Calculated properties

| compound | system | method | remark | surface-normal component of the infrared intensity per cell [km/mol] |
|---|---|---|---|---|
| α-cristobalite SiO<sub>2</sub>(101) surface with 4.9 single silanol groups per nm² | band of the O-H stretch of OH bonded to Si (one mode per cell) at the reacting site after the step O-H* + RuCpEt(CO)2 → O-Ru(C5H5)(CO)2* + C2H6, computational cell 1.6 nm² in area | DFT-PBEsol | not checked against measurements; the product may have lower forms | 4.3 |